Calculated properties

According to r2SCAN, an O atom (bonded to 1 In, 2 Ga and 1 Zn at 1.85 to 2.22 Å) in amorphous indium gallium zinc oxide with an atomic ratio of In:Ga:Zn = 1:4:1 (defect-free, quenched sample 5) (remark: such values missed their lab check; a learned potential made the glass) has a ¹⁷O quadrupole coupling C_Q (eQV_zz/h) of 3.35 MHz and a quadrupolar asymmetry parameter η<sub>Q</sub> of 0.31.

According to DD-PBE0, oxygen vacancy in 1:1:1 amorphous In-Ga-Sn oxide (In:Ga:Sn cation ratio) (mean over sites) (remark: a learned potential made the glass; not checked against measurements; some of its traps are shallow in r2SCAN, and may ionise in a larger cell) has a transition level (2+/0) below E<sub>c</sub> of -0.01 eV, an E<sub>CBM</sub> − ε(+2/0), with any energy-lowering hop made in each charge state of -0.03 eV and an E<sub>CBM</sub> − E(+2/0) with both charge states at the same site of 0.15 eV.

According to harmonic transition-state theory on optB88-vdW//rev-vdW-DF2, Mo(NH)(CO)3* → Mo(CO)3* + NH* on the Mo/N-terminated β-Mo2N(001) surface (remark: the same calculation in rev-vdW-DF2 missed its lab check on barriers; a ligand is bound by another atom than usual) has a log₁₀(k_−1/s⁻¹), reverse step, per site with θ = 1 for each reacting adsorbate, T = 300 °C of 9.4.

According to ωB97M-V//r2SCAN+rVV10, the reaction In(OH)3* → In vacancy + In(OH)3(g) at a top In atom (originally bonded to 3 O and 3 F) on In<sub>2</sub>O<sub>3</sub>(111) (bixbyite, Ia-3, fluorinated surface, 3.4 F/nm²) (1.78 nm² cell) (remark: not checked against measurements) has an energy to desorb the etch product of 7.00 eV.